ZrTiNbN3 (space group Imm2), -0.75% uniaxial strain along [100] by r2SCAN => near-Fermi-level density of states (DOS, window half-width ≈ 0.2 eV) 0.389 states/eV per atom
CoNa2O4Ru (space group C2/m), (100) in-plane biaxial strain of +2.4% by PBE => maximum first-shell Co–neighbour separation r_max 2.182 Å, strain along the (100) plane normal -1.759 %
GaAl2P3 (space group P3m1), -0.5% biaxial strain in the (11-20) plane by LDA (remark: doubtful) => electron band mass 0.34 m₀
Ca3ZnO4 (space group Pm-3m) by HSE06@PBE => computed smallest valence-to-conduction band gap at the same k-point 2.588 eV